* Tc3Fe2Si3 (P63/mcm), (10-10) surface: r²SCAN workfunction 4.8 eV
* SrGa2Te2Se2 (Fddd): HSE atomic volume 30 Å^3/atom